Simulation summary

At the optB88-vdW level, I on the Se site (ISe) in rhombohedral ordered CdS0.5Se0.5 in No. 166 (1 out of 7) shows a N(E) within ~0.4 eV of E_F of 0.078 states/eV per atom. At the r2SCAN+D3(BJ) level, neutral interstitial O (O_i) in trigonal Se (27 atoms/cell) shows a displacement d_max of the most displaced host atom of 0.463 Å. At the r2SCAN level, the rhombohedral ordered In0.5Ga0.5Bi (11-20) surface in No. 166 (film 8.5 angstroms in thickness) shows an E_vac − E_F of 4.3 eV. According to CHGNet 0.3.0 (machine-learned potential), the monoclinic ordered In0.75Ga0.25P (010) surface in No. 8 (film 10.2 angstroms in thickness) has a surface energy per unit area of 0.2 J/m².